crystal, symmetry, case, method, volume [A^3/atom]
Tl2WBr6, Fm-3m, -1% biaxial strain in the (111) plane, PET-OMat-S (machine-learned potential), 33.5
Zr₂MoGe₂, P4/mbm, +2% biaxial strain in the (100) plane, PBEsol, 17.8
Y2CoWO6, R-3, spins ferromagnetic, r2SCAN+rVV10, 11.5
BaAgBr₆, R-3m, -, PET-MAD-S 1.6 (machine-learned potential), 31.6
GeHfO₃, Pm-3m, at 9 GPa, HSE06, 12.9
C₄H₄As₈, P2₁/c, at 2 GPa, r2SCAN+D3(BJ)-ATM, 16.0
Mg3Y2CuAu, P1, -, SevenNet-l3i5 (machine-learned potential), 23.6
Ti₃FeRh₂, P4/mmm, -, LDA, 13.4